Computed values

- 4H-carborundum [P63mc, #186], complex formed by Mg replacing Si and a C interstitial, 4H polytype, charge -2, on the Si site with 4 C at 1.88 to 1.89 Å and the C site with 4 Si at 1.88 to 1.90 Å, atom: Mg with 5 C at 2.06 to 2.18 Å, part of the defect: r²SCAN ΔSCF (remark: such values missed their lab check, which had only other elements; the frozen core may make Mg's shifts 10 to 20% too large) Mg 2p core-level shift with respect to Mg_Si in the -2 charge state 0.48 eV, Mg 2p BE shift due to initial-state effects, relative to the Mg-on-Si defect at q = -2 0.48 eV, core-hole screening contribution to the Mg 2p binding-energy shift with respect to substitutional Mg_Si with charge -2 0.00 eV
- amorphous indium gallium zinc oxide with an atomic ratio of In:Ga:Zn = 4:1:1, O atom (neighbours Zn at 1.97 Å (which has 5 O), Ga at 1.97 Å (4 O), In at 2.19 Å (3 O), In at 2.22 Å (6 O); 3.6 Å from the defect) at an O vacancy (charge 0; the missing O was bonded to 3 In; nearest metals In at 1.5 Å, In at 2.3 Å, In at 2.8 Å, In at 3.8 Å and In at 3.9 Å): LAK on r²SCAN geometries (remark: such values missed their lab check; a learned potential made the glass; includes a lasting rearrangement of the glass) C_Q(¹⁷O) 2.04 MHz, quadrupole asymmetry parameter η 0.81
- short-circuited CoAl(110)/wurtzite Ga0.67Sc0.33N(0001)/CoAl(110) capacitor, 8 cation layers, chemically ordered alloy with zigzag chains of the minority cation, CsCl-structured CoAl strained to fit the film, sharp single-domain model, layers numbered in the direction of the polarization: r²SCAN+rVV10 (remark: not checked against measurements; the electrode is strained by up to 6.6%) layer-resolved out-of-plane cation–anion polar shift (cation layer 1) 0.65 Å, layer-resolved out-of-plane cation–anion polar shift (cation layer 2) 0.60 Å, layer-resolved out-of-plane cation–anion polar shift (cation layer 3) 0.60 Å, layer-resolved out-of-plane cation–anion polar shift (cation layer 4) 0.60 Å, layer-resolved out-of-plane cation–anion polar shift (cation layer 5) 0.60 Å, layer-resolved out-of-plane cation–anion polar shift (cation layer 6) 0.60 Å
- amorphous Ga-Zn oxide (Ga:Zn = 5:1), Ga atom (bonded to 4 O at 1.80 to 1.87 Å) (the higher in coupling of 2 such), defect-free, quenched sample 3: LAK on r²SCAN geometries (remark: such values missed their lab check; a learned potential made the glass) C_Q (e²qQ/h) of ⁷¹Ga 18.7 MHz
- I-covered Ir(100) at a coverage of 6.8 I atoms/nm², starting from the clean surface, 1.18 nm² surface cell: r²SCAN+rVV10 (remark: this method missed its lab check on level shifts) E_vac − EF 4.60 eV, shift in work function (ΔΦ) caused by the surface modification -1.13 eV
- HBr on hydroxylated α-Al2O3 (1-102) with 4.1 on-top OH and 4.1 bridging OH groups per nm², coverage 0.82 per nm², reacted: split into Br (on Al) and H (on O), 1 Br-H bond opened: ωB97M-V//r²SCAN+rVV10 (remark: not checked against measurements; other products may be lower) reactive chemisorption energy, gas-phase reference (negative = exothermic) -2.09 eV
- amorphous GaZnO_x (Ga/Zn = 1/2), O atom (bonded to 4 Zn; 3.09 Å from the defect) at an O vacancy (charge 0; the missing O was bonded to 1 Ga and 2 Zn; nearest metals Zn at 1.3 Å, Ga at 1.6 Å, Zn at 1.7 Å, Zn at 3.4 Å and Ga at 3.5 Å): r2SCAN (remark: such values missed their lab check; a learned potential made the glass) C_Q(¹⁷O) 1.88 MHz, quadrupole asymmetry parameter η 0.66
- beta-gallia, complex formed by Be replacing Ga and Li replacing Ga, charge -2, spin 1/2, on the Ga site with 4 O at a mean 1.84 Å and the Ga site with 6 O at a mean 2.00 Å, about C1 symmetry, nucleus: O with 1 Be at 1.66 Å and 2 Ga at 1.93 Å, 2.6 Å from the atom with the most spin: r²SCAN on HSE06 geometries (remark: in a test radical the isotropic part was over 25% off the all-electron value) isotropic hyperfine interaction with the oxygen-17 nucleus -8.22 MHz, anisotropic ¹⁷O hyperfine coupling constant b (A∥ = a + 2b) -9.96 MHz
- zinc-blende BP [F-43m], Mo on B's site, charge -1: r²SCAN + T-matrix (remark: not checked against measurements) frequency of the lowest phonon-scattering resonance, sharp or broad, determined from scattering phase shifts 4.1 THz
- elementary step RuCl2(CO)3* → RuCl2(CO)2* + CO* over Ru(0001) in the presence of 3.9 preadsorbed CH3 species per nm², surface cell area 1.02 nm²: harmonic transition-state theory on RPBE//rev-vdW-DF2 (remark: it may split as it lands; may be too fast, as any rise to the separated fragments isn't counted) log10 k_fwd (s⁻¹) at 200 °C 8.4, log10 k_fwd (s⁻¹) at 300 °C 9.1, log10 k_fwd (s⁻¹) at 400 °C 9.6
- slab of AlN(10-10) with one OH adsorbed at each top-layer Al site and one H at each top-layer N site, etch step *Al + *OH + HCl(g) + H2O(g) → *Al-Cl + H2O(g) + H2O(g) (HCl turning OH into H2O, with H2O as the proton's relay), 0.93 nm² surface cell: r²SCAN+rVV10 (remark: the saddle covers only a later part of the step; the surface is metastable, as it has a lower form; charges from the smooth valence density) partial charge (Bader) on the reacting aluminum at the transition state 2.42 e, partial charge (Bader) on the reacting chlorine at the transition state -0.82 e
- Ti5Si3 [P63/mcm], N at a vacancy of Si near Si on Ti's site, replacing one 4d Ti atom: r2SCAN (remark: probably only metastable against splitting into two defects) defect relaxation volume (192-site supercell) -10.9 Å3, separation between the defect atom and its nearest Ti neighbour 1.96 Å